Simulation summary

r²SCAN run on Cs2MnSe2 in Ibam, orthorhombic finished: mean-field ordering temperature = 490 K